B3Ca4O10Y (Cm)
functional: r²SCAN
vibrational free energy (50 K): 87 meV/atom
vibrational free energy (100 K): 85 meV/atom
vibrational free energy (200 K): 77 meV/atom
vibrational free energy (298 K): 62 meV/atom
vibrational free energy (600 K): -16 meV/atom
vibrational free energy (1000 K): -171 meV/atom

TiW (Amm2)
functional: r²SCAN
vibrational free energy (50 K): 32 meV/atom
vibrational free energy (100 K): 29 meV/atom
vibrational free energy (200 K): 12 meV/atom
vibrational free energy (298 K): -16 meV/atom
vibrational free energy (600 K): -144 meV/atom
vibrational free energy (1000 K): -374 meV/atom

BCuHg2Se4 (I-4)
functional: r²SCAN
vibrational free energy (50 K): 30 meV/atom
vibrational free energy (100 K): 24 meV/atom
vibrational free energy (200 K): -1 meV/atom
vibrational free energy (298 K): -37 meV/atom
vibrational free energy (600 K): -189 meV/atom
vibrational free energy (1000 K): -449 meV/atom

CaCdP2Sr (Cmc21)
functional: r2SCAN+rVV10
vibrational free energy (50 K): 32 meV/atom
vibrational free energy (100 K): 28 meV/atom
vibrational free energy (200 K): 9 meV/atom
vibrational free energy (298 K): -21 meV/atom
vibrational free energy (600 K): -155 meV/atom
vibrational free energy (1000 K): -391 meV/atom

Ba3LaRhO6 (R-3c)
functional: r²SCAN
vibrational free energy (50 K): 46 meV/atom
vibrational free energy (100 K): 43 meV/atom
vibrational free energy (200 K): 29 meV/atom
vibrational free energy (298 K): 6 meV/atom
vibrational free energy (600 K): -106 meV/atom
vibrational free energy (1000 K): -312 meV/atom

FNa5Nd4O16Si4 (I-4)
functional: r²SCAN
vibrational free energy (50 K): 70 meV/atom
vibrational free energy (100 K): 68 meV/atom
vibrational free energy (200 K): 57 meV/atom
vibrational free energy (298 K): 39 meV/atom
vibrational free energy (600 K): -53 meV/atom
vibrational free energy (1000 K): -228 meV/atom

Ti7NbN8 (Fm-3m)
functional: r²SCAN
vibrational free energy (50 K): 71 meV/atom
vibrational free energy (100 K): 70 meV/atom
vibrational free energy (200 K): 63 meV/atom
vibrational free energy (298 K): 50 meV/atom
vibrational free energy (600 K): -26 meV/atom
vibrational free energy (1000 K): -183 meV/atom

wurtz-stannite Ag2S4SiZn
functional: r²SCAN
vibrational free energy (50 K): 39 meV/atom
vibrational free energy (100 K): 34 meV/atom
vibrational free energy (200 K): 15 meV/atom
vibrational free energy (298 K): -15 meV/atom
vibrational free energy (600 K): -146 meV/atom
vibrational free energy (1000 K): -377 meV/atom

Heusler Co2MnSi (Fm-3m)
functional: r²SCAN
vibrational free energy (50 K): 49 meV/atom
vibrational free energy (100 K): 47 meV/atom
vibrational free energy (200 K): 38 meV/atom
vibrational free energy (298 K): 20 meV/atom
vibrational free energy (600 K): -77 meV/atom
vibrational free energy (1000 K): -263 meV/atom

FMn2O3 (Amm2)
functional: r2SCAN+U
vibrational free energy (50 K): 72 meV/atom
vibrational free energy (100 K): 71 meV/atom
vibrational free energy (200 K): 65 meV/atom
vibrational free energy (298 K): 51 meV/atom
vibrational free energy (600 K): -25 meV/atom
vibrational free energy (1000 K): -181 meV/atom

O12Sb5Y3 (I-43m)
functional: r²SCAN
vibrational free energy (50 K): 58 meV/atom
vibrational free energy (100 K): 56 meV/atom
vibrational free energy (200 K): 44 meV/atom
vibrational free energy (298 K): 24 meV/atom
vibrational free energy (600 K): -74 meV/atom
vibrational free energy (1000 K): -260 meV/atom

NiRuSe4 (P21/c)
functional: r²SCAN
vibrational free energy (50 K): 34 meV/atom
vibrational free energy (100 K): 31 meV/atom
vibrational free energy (200 K): 15 meV/atom
vibrational free energy (298 K): -11 meV/atom
vibrational free energy (600 K): -135 meV/atom
vibrational free energy (1000 K): -358 meV/atom